Calculated properties

Task: estimate the HSE12 result for AgPtCuAl<sub>5</sub> in P4mm.
Answer: average DOS within approximately ±0.2 eV of the Fermi level 0.231 states/eV per atom

Q: What does r²SCAN give for ScPdLiAl in I-4m2?
A: The average DOS within approximately ±0.2 eV of the Fermi level is 0.724 states/eV per atom, the average electron speed at the Fermi level is 3.439 10⁵ m/s, the Voigt–Reuss–Hill shear modulus is 48.73 GPa, the Hill-averaged Young's modulus is 125.2 GPa, the Poisson's ratio (Hill) is 0.284 and the longitudinal wave velocity of the polycrystalline aggregate is 5.798 km s⁻¹.